crystal & space group & method & 50th-percentile optical transition energy [eV] \\
\hline
Ag$_{4}$C$_{4}$N$_{4}$Te$_{3}$S & Pm, #6 & DFT (r2SCAN) & 5.603 \\